GdYO2Te (space group I4mm) by DFT (r2SCAN) => calculated band gap 1.59 eV
ZnPt3O7 (zinc platinum oxide) (space group R-3), temperature: 300 by DFT (r2SCAN) => lattice thermal conductivity in its best direction at 300 K by the Boltzmann equation in r2SCAN 69.36 W/(m K), mean lattice thermal conductivity with one isotope of each element at 300 K by the Boltzmann equation in r2SCAN 49.90 W/(m K), share of the heat-carrying phonons' scattering that is by four-phonon collisions at 300 K by the Boltzmann equation in r2SCAN 7.0 %, free path beyond which half of the heat is carried at 300 K by the Boltzmann equation in r2SCAN 288.0 nm, lattice thermal conductivity along a at 300 K by the Boltzmann equation in r2SCAN 69.36 W/(m K), lattice thermal conductivity along b at 300 K by the Boltzmann equation in r2SCAN 69.36 W/(m K)
YCuTe2 (yttrium copper telluride) (space group P3m1), temperature: 900, bands: hse06, carriers: holes, doping: 19 by strained cells' levels (r²SCAN, without spin-orbit coupling) => holes' deformation potential 1.7 eV
Ca4FeO5 (calcium iron oxide) (space group C2/m) by r²SCAN+U => largest atomic moment 3.48 μB, magnetisation 0.00 T, lead of parallel spins over the best other order -15 meV per magnetic atom
Ag2MgSiTe4 (space group I-4), temperature: 600, bands: hse06, carriers: electrons, doping: 19 by strained cells' levels (r²SCAN, without spin-orbit coupling) => electrons' deformation potential 3.3 eV
Na2Al4O7 (sodium aluminum oxide) (space group P-1) by DFT-PBEsol => volume 10.3 Å³/atom
Cs6Rb3AuO (space group Ama2) by DFT (r2SCAN) => formation energy -0.35 eV/atom
AgTe3 (silver telluride) (space group R-3m) by DFT (r2SCAN) => net magnetic moment 0.00 μB/atom
Sc4SbSeBr4 (space group P2/c) by DFT (r2SCAN) => calculated band gap 0.00 eV
Na3Li3ZnO4 (sodium lithium zinc oxide) (space group P63mc), (10-10) slab by DFT (r2SCAN) => ionization energy 3.35 eV
wilkmanite (Ni3Se4), (101) slab by r²SCAN+rVV10 => work function 5.33 eV
CsDySiS4 (space group P212121), (100) surface by r²SCAN+rVV10 (remark: 4f levels left out) => ionization energy 3.96 eV